First-principles data

moncheite (platinum ditelluride) was studied in PET-OMAD-S (machine-learned potential), where its elastic stiffness constant C44 equals 20.74 GPa, its νH equals 0.332, its vL (polycrystal) equals 3.042 km/s, its vt (polycrystal) equals 1.524 km/s and its θD^el equals 175.4 K.